Computed values

Formula; Case; Theory; Remark; Result
protolytic equilibrium [Ge(H₂PO₄)(OH)₃(H₂O)] ⇌ H⁺ + [Ge(HPO₄)(OH)₃]⁻ + H₂O in aqueous medium; ligand, in any protonation state: phosphate; PBE0-D3(BJ)/SMD//B3LYP-D4 with no outer waters and a literature proton hydration energy; "the same calculation in ωB97M-V/SMD missed its lab check; the method's mean absolute error on like measurements is 4.1 log units"; pKa value at 25 °C -0.3
acid dissociation [MoO₂F₂(OH)(H₂O)]⁻ ⇌ [MoO₃F₂(H₂O)]²⁻ + H⁺ in aqueous solution; -; ωB97M-V/SMD//B3LYP-D4 with 12 explicit outer waters; "this method missed its lab check; the method's mean absolute error on like measurements is 1.6 log units"; "pKa value at 25 °C 2.6; ΔG°_rxn(25 °C) 15.1 kJ/mol"
[InF₃(H₂O)₃] = [InF₃(OH)(H₂O)₂]⁻ + H⁺ in aqueous solution; -; ωB97M-V/SMD//B3LYP-D4 with 12 explicit outer waters; "this method missed its lab check; the method's mean absolute error on like measurements is 1.6 log units"; "pKa value at 25 °C 9.6; ΔG°_rxn(25 °C) 54.6 kJ/mol"
the aqueous equilibrium [Cu(C3H3O4)(H2O)4]⁺ ⇌ [Cu(C3H2O4)(H2O)3] + H2O + H⁺; ligand, in any protonation state: malonate; ωB97M-V/SMD//B3LYP-D4 with 12 explicit outer waters; "this method missed its lab check; the method's mean absolute error on like measurements is 1.6 log units"; "pKa value at 25 °C -1.3; ΔG°_rxn(25 °C) -7.4 kJ/mol"
acid–base equilibrium [Fe(C₃H₄N₂)(H₂O)₅]³⁺ ⇌ H⁺ + [Fe(C₃H₄N₂)(OH)(H₂O)₄]²⁺ in aqueous medium; ligand, in any protonation state: imidazole; r²SCAN-D4/SMD//B3LYP-D4 with no outer waters and a literature proton hydration energy; "the same calculation in ωB97M-V/SMD missed its lab check; the method's mean absolute error on like measurements is 4.0 log units"; pKa value at 25 °C -7.2
[Hf(OH)₄(H₂O)₂] = [Hf(OH)₅(H₂O)]⁻ + H⁺ in aqueous solution; -; r²SCAN-D4/SMD//B3LYP-D4 with no outer waters and a literature proton hydration energy; "the same calculation in ωB97M-V/SMD missed its lab check; the method's mean absolute error on like measurements is 4.0 log units"; pKa value at 25 °C 9.6
acid dissociation [RuO₃(OH)(H₂O)]⁻ ⇌ [RuO₃(OH)₂]²⁻ + H⁺ in aqueous solution; -; ωB97M-V/SMD//B3LYP-D4 with no outer waters and a literature proton hydration energy; "this method missed its lab check; the method's mean absolute error on like measurements is 4.1 log units"; "pKa value at 25 °C 10.3; ΔG°_rxn(25 °C) 58.6 kJ/mol"
aqueous deprotonation with ligand loss [SrCl(H₂O)₇]⁺ → [SrCl(OH)(H₂O)₅] + H₂O + H⁺; -; ωB97M-V/SMD//B3LYP-D4 with no outer waters and a literature proton hydration energy; "this method missed its lab check; the method's mean absolute error on like measurements is 4.1 log units"; "pKa value at 25 °C 15.8; ΔG°_rxn(25 °C) 89.9 kJ/mol"
[Ru(OH)₃(H₂O)₃]⁺(aq) = [Ru(OH)₄(H₂O)₂](aq) + H⁺(aq); -; PBE0-D3(BJ)/SMD//B3LYP-D4 with no outer waters and a literature proton hydration energy; "the same calculation in ωB97M-V/SMD missed its lab check; the method's mean absolute error on like measurements is 4.1 log units"; pKa value at 25 °C 2.7
aqueous equilibrium [CoCl5(H2O)]²⁻ ⇌ [CoCl5(OH)]³⁻ + H⁺; -; ωB97M-V/SMD//B3LYP-D4 with no outer waters and a literature proton hydration energy; "this method missed its lab check; the method's mean absolute error on like measurements is 4.1 log units; a closed shell was kept, though an open one is lower; a species may have a lower form"; "pKa value at 25 °C 16.1; ΔG°_rxn(25 °C) 91.7 kJ/mol"
acid–base equilibrium [Co(NH₃)₄(H₂O)₂]³⁺ ⇌ H⁺ + [Co(NH₃)₄(OH)(H₂O)]²⁺ in aqueous medium; -; DLPNO-CCSD(T)/CBS//B3LYP-D4 plus ωB97M-V/SMD solvation with no outer waters and a literature proton hydration energy; "the same calculation in ωB97M-V/SMD missed its lab check; the method's mean absolute error on like measurements is 4.4 log units"; pKa value at 25 °C 0.4
reaction [Ru(NH₃)(H₂O)₅]²⁺ ⇌ [Ru(NH₃)(OH)(H₂O)₄]⁺ + H⁺ in aqueous solution; -; r²SCAN-D4/SMD//B3LYP-D4 with no outer waters and a literature proton hydration energy; "the same calculation in ωB97M-V/SMD missed its lab check; the method's mean absolute error on like measurements is 4.0 log units"; pKa value at 25 °C 10.3
protolytic equilibrium [GeF₃(OH)(H₂O)₂] ⇌ H⁺ + [GeF₃(OH)₂]⁻ + H₂O in aqueous medium; -; ωB97M-V/C-PCM//B3LYP-D4 with no outer waters and a literature proton hydration energy; the same calculation in ωB97M-V/SMD missed its lab check; pKa value at 25 °C -7.1
the aqueous equilibrium [In(C3H3O4)(H2O)5]²⁺ ⇌ [In(C3H2O4)(H2O)4]⁺ + H2O + H⁺; ligand, in any protonation state: malonate; ωB97M-V/C-PCM//B3LYP-D4 with no outer waters and a literature proton hydration energy; the same calculation in ωB97M-V/SMD missed its lab check; pKa value at 25 °C -2.9
[ReO₃Cl(H₂O)₂] = [ReO₃Cl(OH)(H₂O)]⁻ + H⁺ in aqueous solution; -; PBE0-D3(BJ)/SMD//B3LYP-D4 with no outer waters and a literature proton hydration energy; "the same calculation in ωB97M-V/SMD missed its lab check; the method's mean absolute error on like measurements is 4.1 log units"; pKa value at 25 °C 0.5
acid dissociation [TeOF(OH)₄]⁻ ⇌ [TeO₂F(OH)₃]²⁻ + H⁺ in aqueous solution; -; r²SCAN-D4/SMD//B3LYP-D4 with 12 explicit outer waters; "the same calculation in ωB97M-V/SMD missed its lab check; the method's mean absolute error on like measurements is 2.6 log units"; pKa value at 25 °C 6.1
[MoO₂F(OH)(H₂O)₂] = [MoO₃F(H₂O)₂]⁻ + H⁺ in aqueous solution; -; PBE0-D3(BJ)/SMD//B3LYP-D4 with 12 explicit outer waters; "the same calculation in ωB97M-V/SMD missed its lab check; the method's mean absolute error on like measurements is 2.2 log units"; pKa value at 25 °C 2.6
aqueous equilibrium [Cu(C6H5O7)(H2O)3]⁻ ⇌ [Cu(C6H5O7)(OH)(H2O)]²⁻ + H2O + H⁺; ligand, in any protonation state: citrate; LC-ωPBE-D3(BJ)/SMD//B3LYP-D4 with no outer waters and a literature proton hydration energy; "the same calculation in ωB97M-V/SMD missed its lab check; the method's mean absolute error on like measurements is 4.1 log units"; pKa value at 25 °C 9.4
[VOF₂(HF)(H₂O)₂]⁺(aq) = [VOF₃(H₂O)₂](aq) + H⁺(aq); -; LC-ωPBE-D3(BJ)/SMD//B3LYP-D4 with no outer waters and a literature proton hydration energy; "the same calculation in ωB97M-V/SMD missed its lab check; the method's mean absolute error on like measurements is 4.1 log units"; pKa value at 25 °C -17.6
[Sb(C₃H₂O₄)(OH)(H₂O)₂] = [Sb(C₃H₂O₄)(OH)₂(H₂O)]⁻ + H⁺ in aqueous solution; ligand, in any protonation state: malonate; ωB97M-V/SMD//B3LYP-D4 with 12 explicit outer waters; "this method missed its lab check; the method's mean absolute error on like measurements is 1.6 log units"; "pKa value at 25 °C 5.6; ΔG°_rxn(25 °C) 31.8 kJ/mol"
the aqueous equilibrium [WO2Cl2(H2O)2] ⇌ [WO2Cl2(OH)(H2O)]⁻ + H⁺; -; LC-ωPBE-D3(BJ)/SMD//B3LYP-D4 with no outer waters and a literature proton hydration energy; "the same calculation in ωB97M-V/SMD missed its lab check; the method's mean absolute error on like measurements is 4.1 log units"; pKa value at 25 °C -1.7
the aqueous equilibrium [Al(C3H3O4)(H2O)4]²⁺ ⇌ [Al(C3H2O4)(H2O)4]⁺ + H⁺; ligand, in any protonation state: malonate; ωB97M-V/SMD//B3LYP-D4 with 12 explicit outer waters; "this method missed its lab check; the method's mean absolute error on like measurements is 1.6 log units"; "pKa value at 25 °C -1.9; ΔG°_rxn(25 °C) -11.0 kJ/mol"
the aqueous equilibrium H2SO4 ⇌ HSO4⁻ + H⁺; ligand, in any protonation state: sulfate; ωB97M-V/SMD//B3LYP-D4 with no outer waters and a literature proton hydration energy; "this method missed its lab check; the method's mean absolute error on like measurements is 3.0 log units"; "pKa value at 25 °C -10.9; ΔG°_rxn(25 °C) -62.1 kJ/mol"
the aqueous equilibrium [CoCl2(H2O)4] ⇌ [CoCl2(OH)(H2O)2]⁻ + H2O + H⁺; -; LC-ωPBE-D3(BJ)/SMD//B3LYP-D4 with no outer waters and a literature proton hydration energy; "the same calculation in ωB97M-V/SMD missed its lab check; the method's mean absolute error on like measurements is 4.1 log units"; pKa value at 25 °C 10.2